HISS predicts that the Ti3Sb (101) surface [I4/mcm, #140] (11.6 Å film) has a work function of 3.67 eV.
WC predicts that a (10-11) film of Ti2Ta (about 9 Å thick, with Sc for the outermost Ti) has a work function of 3.66 eV.
DFT-HSE06 predicts that the Rh2MgCa2 (100) surface [P4/mbm, #127] (13.9 Å film) has a work function of 2.94 eV.
vdW-DF-C09 predicts that a film, in (101) orientation, of AgScAs2 (about 11 Å thick (on the ordered crystal's own axes), with Li for the outermost Ag) has a work function of 2.92 eV.
optB88-vdW predicts that the Sc3Sb2S (10-10) surface [P-3m1, #164] (13.6 Å film) has a work function of 3.87 eV.
DFT-PBEsol gives the Al3Sc5 (110) surface [P4/mmm, #123] (8.8 Å film) a work function of 3.46 eV.
DFT (LDA) predicts that the (100) surface of MgInAl [P4/nmm] (6.2 Å film) has a work function of 4.15 eV.
r2SCAN+SOC predicts that the PtLaGe3 (100) surface [I4mm, #107] (9.0 Å film) has a work function of 3.88 eV.
DFT-PBEsol gives the Hf2ScSi2 (100) surface [P4/mbm, #127] (10.5 Å film) a work function of 3.74 eV.
DFT (LDA) gives a film, in (11-20) orientation, of PtSrAs (about 11 Å thick (on the ordered crystal's own axes), with Ba for the outermost Sr) a work function of 3.53 eV.
MGGAC predicts that the InCu2Ca (001) surface [Pmma, #51] (21.5 Å film) has a work function of 3.58 eV.
DFT-PBEsol predicts that the MnP-type tungsten monophosphide (010) surface [Pnma, #62] (9.7 Å film) has a work function of 4.54 eV.